According to PBE, the (100) surface of Ti2SiGe3 [C2] (8.7 Å film) has an E$_{surf}$ of 1.38 J/m².
According to PBEsol, the (0001) facet of Ni$_2$In$_3$ [P$\bar{3}$m1] (film thickness 10.5 Å) has an E$_{surf}$ of 1.23 J/m².